Simulation summary

Within ωB97M(2)//PBE0-D3(BJ), the gas-phase reaction Al(iPr-amd)(C2H5)2 → Al(CH3CH(CH3)NC(CH3)NCHCH3)(C2H5)2 + CH3 (iPr-amd: N,N'-diisopropylacetamidinate) (remark: not checked against measurements) is found to have an enthalpy change for the reaction at 298 K of 332.0 kJ/mol.
Within HSE06 on r²SCAN geometries, a Ga atom (neighbours O at 1.86, 1.86, 1.89 and 1.94 Å; nearest metal Ga at 3.09 Å; 4.28 Å from the defect) at an O vacancy (charge +1; the missing O was bonded to 2 Ga and 2 Zn; nearest metals Ga at 1.8 Å, Ga at 2.0 Å, Zn at 2.5 Å, Zn at 2.5 Å and Zn at 2.8 Å) in amorphous ternary oxide containing gallium and zinc in a mole ratio of 2 to 1 (remark: not checked against measurements; a learned potential made the glass; this method's Ga and In couplings were 30 to 70% too small in two measured radicals; the isotropic part lacks core polarization; this form is never the stable one in HSE06) is found to have a ⁶⁹Ga Fermi-contact hyperfine constant of 382 MHz, a smallest-magnitude ⁶⁹Ga A-tensor principal value of 373 MHz, a ⁶⁹Ga HFC tensor principal value of intermediate magnitude of 374 MHz and a principal ⁶⁹Ga hyperfine coupling constant of largest magnitude of 399 MHz.
Gd-Nb co-doped m-ZrO2 (P21/c), 3.12 cat% Gd and 3.12 cat% Nb (relaxed lattice parameters and positions (zero stress), one Zr30GdNbO64 SQS, no configurational averaging) was studied in DFT (PBEsol) (remark: not checked against measurements), where its pseudocubic lattice parameter, shortest axis equals 5.133 Å, its intermediate pseudocubic lattice parameter equals 5.217 Å and its longest pseudocubic lattice constant equals 5.298 Å.
the reaction Mo((CH3)3CN)* → Mo* + (CH3)3CN* on Mo(321) was studied in r²SCAN+rVV10//rev-vdW-DF2 (remark: the same calculation in rev-vdW-DF2 missed its lab check), where its activation barrier relative to the adsorbed reactant equals 0.72 eV.
Within r²SCAN ΔSCF on r²SCAN+rVV10 geometries, a surface Co atom (bonded to 9 Co, and to C of the adsorbate; 0.1 Å above the adsorbate-free surface's top heavy atom) beside reacted MgCp2 (split into C5H5Mg (on Co) and C5H5 (on Co)) on bare (0001)-oriented cobalt surface (θ = 1.19 nm⁻²) (remark: its lab check passed, but had no case like this; its calibration, in a metal, may not carry over; other products may be lower; about the mean of a spin-split line) is found to have a BE(Co 2p3/2) relative to the Fermi edge with single-line experimental calibration of 778.38 eV.
Within r2SCAN meta-GGA, the Ta vacancy on Si/Ta-terminated CuAl2-type Ta2Si(101) (ideal cut, lowest-energy termination) (remark: this method missed its lab check on pure metals' adatoms; a lower path may exist; uses lower magnetic states in which it wasn't relaxed; this ideal face wouldn't be stable in equilibrium) is found to have a migration barrier across [-1-11] of 3.37 eV.
polar orthorhombic (Pca21) Hf0.5Zr0.5O2 with Al on 3.12% of the cation sites, Sc on 3.12% of the cation sites and compensating vacancies on 1.56% of the O sites (stress-free, one quasi-random Hf15Zr15AlScO63 cell) was studied in r²SCAN+rVV10, where its volumetric mass density equals 7.942 g cm⁻³ and its effective polar optical phonon frequency equals 304 1/cm.
An O atom (bonded to 1 In and 2 Ga; 3.05 Å from the defect) at an O vacancy holding one H (charge +1; as H on metal; the missing O was bonded to 2 Ga and 1 Zn; nearest metals Ga at 1.7 Å, Zn at 1.8 Å, Ga at 2.8 Å, Zn at 3.4 Å and Ga at 3.7 Å) in low-density amorphous InGaZnO4 (5.24 g/cm³) was studied in LAK on r²SCAN geometries (remark: such values missed their lab check; a learned potential made the glass; the structure isn't a minimum in HSE06; includes a lasting rearrangement of the glass), where its ¹⁷O QCC (C_Q) equals 4.29 MHz.
Within ωB97M-V/SMD//B3LYP-D4, the intermediate in the aqueous oxidation of the Si-H bond of Si(GeH3)F2-H (a cluster model of SiGe) by HO2⁻ (3 further explicit waters, etchant at 1 mol/L, multistep oxidation; at this point: adduct) is found to have a bond order (Wiberg) of the Si–H linkage to the departing fragment of 0.85, an intrinsic atomic orbital (IAO) charge on the Si center of 1.36 e, an IAO partial charge of the leaving hydrogen atom of -0.23 e and a Wiberg bond order of the new Si–O bond of 0.53.
cubic SiC (3C, F-43m) with 3.7% of the carbon atoms replaced by gallium (1.8×10²¹ cm⁻³) (periodic dopants in charge state q = 0, undoped lattice parameters from r2SCAN, w/o SOC) was studied in HSE06 on r²SCAN geometries (remark: not checked against measurements), where its shift of the conduction band minimum on doping, referenced to the host atomic cores equals 0.042 eV, its conduction-band-edge spectral weight after doping equals 95 %, its gallium character of the conduction band edge equals 4.3 % and its energy of the minority-spin conduction band edge relative to the majority-spin edge equals 0.016 eV.
Within HSE06-D3(BJ)//r²SCAN+rVV10, the reaction Hf(Me2amd)3* + F* → Hf vacancy + HfF(Me2amd)3(g) (Me2amd = N,N'-dimethylacetamidinate) at a top Hf atom (originally bonded to 6 F) on (100) facet of HfF4 (1.52 nm² surface cell) (remark: not checked against measurements; a state may be metastable) is found to have an energy change on desorption of the etch product of 3.75 eV.
Within transition-state theory on rev-vdW-DF2//r²SCAN+rVV10, the reaction HfCl4 → HfCl3* + Cl* at a full inhibitor layer of acetic acid (bound by AcOH → C2H3O2* + ½ H2; 7.4 per nm²) on W (110), bare (1.48 nm² surface unit cell, gas-phase pressure of 10 Pa) (remark: not checked against measurements; from a constrained structure, not a true saddle; the inhibitors move aside, over an unknown barrier; the product can fall back, so it assumes a further step that takes 1 s; the top may be a constrained point on the way into the layer; with estimated vibrations) is found to have a log10 of the net rate per site in s⁻¹ at 150 °C, ignoring competing reactions of -21.3, a log10 of the net rate per site in s⁻¹ at 250 °C, ignoring competing reactions of -19.9 and a log10 of the net rate per site in s⁻¹ at 350 °C, ignoring competing reactions of -19.0.